Simulation summary

At the vdW-DF-cx level, BiVO4 (Cmmm) shows a lowest optical phonon frequency at Γ (imaginary shown as negative) of -420.0 1/cm. At the PBE level, Zn3SSeTe (P3m1) (-1.5% biaxial strain in the (0001) plane) shows a lattice strain perpendicular to the (0001) planes of 0.894 %.